Calculated properties

According to r2SCAN+SOC, K2Mg2(SO4)3 in P213 has a r2SCAN gap with the coupling of 6.54 eV.
According to r2SCAN+SOC, C15H18O3S2 in Cc has a r2SCAN gap with the coupling of 2.60 eV.